Calculated properties

1. Zn₂MgO₃ (C2/m, monoclinic), +1.6% uniaxial strain parallel to [100]: PBE directionally averaged hole effective mass (harmonic mean) 1.249 mₑ
2. Hf₂ZrPb₃O₉ (P3̄m1, trigonal): r2SCAN+rVV10 directionally averaged hole effective mass (harmonic mean) 0.505 mₑ
3. W2Mo2S3Se5 (Pm), +2.4% biaxial strain in the (001) plane: GFN1-xTB (tight binding) directionally averaged hole effective mass (harmonic mean) 0.950 mₑ, energy relative to the unstrained structure 11.87 meV per atom, mean in-plane normal stress in the tension-positive convention 4.150 GPa
4. Nb₂AlScO₈ (C222, orthorhombic): PBEsol (remark: doubtful) directionally averaged hole effective mass (harmonic mean) 3.609 mₑ
5. Zr₂PbBaO₆ (Pmm2, orthorhombic): r2SCAN (remark: doubtful) directionally averaged hole effective mass (harmonic mean) 1.721 mₑ
6. In₂Ag₂GeS₆ (Cc, monoclinic), applied [010]–[001] shear of +2.25%: LDA directionally averaged hole effective mass (harmonic mean) 0.889 mₑ
7. Se (elemental selenium) (P3₁21, trigonal): PBEsol directionally averaged hole effective mass (harmonic mean) 0.207 mₑ [experiment: hole mass = 1.4 m_e (trigonal, density-of-states)]
8. SnGeO₃ (C2/m, monoclinic), -1.5% isotropic strain within the (001) plane: rev-vdW-DF2 directionally averaged hole effective mass (harmonic mean) 0.456 mₑ, energy relative to the unstrained structure 3.131 meV per atom, mean in-plane normal stress in the tension-positive convention -2.212 GPa
9. ZnCdSSe (Pmm2, orthorhombic), under uniaxial strain of +3.6% in the [010] direction, other dimensions fixed: r2SCAN directionally averaged hole effective mass (harmonic mean) 0.324 mₑ
10. AgPO₃ (silver(I) metaphosphate) (Fd3̄m, cubic): PBE (remark: doubtful: the gap is so narrow that the bands may be inverted) directionally averaged hole effective mass (harmonic mean) 1.583 mₑ
11. BiSbI6, sheet, +2% uniaxial strain along a shortest lattice vector, other dimensions held: PBE (remark: doubtful) directionally averaged hole effective mass (harmonic mean) 3.135 mₑ
12. AlGaN₂ (Cm, monoclinic), +1% isotropic strain within the (001) plane: PBE directionally averaged hole effective mass (harmonic mean) 0.570 mₑ, energy relative to the unstrained structure 2.368 meV per atom, mean in-plane normal stress in the tension-positive convention 3.457 GPa